Computed values

formula  space group  case  theory  remark  Hf-177 isotropic HFCC [MHz]  ¹⁷⁷Hf anisotropic hyperfine parameter b (A∥ = a + 2b) [MHz]
HfO2  Pca21  vacancy of Hf, charge -1, spin 1/2, about C1 symmetry, nucleus: Hf with 7 O at 2.05 to 2.31 Å, 4.16 Å from the atom with the most spin  PBEsol on HSE06 geometries  the state is in doubt; the electron may be partly the host's own; the isotropic part lacks core polarization  1.64  0.39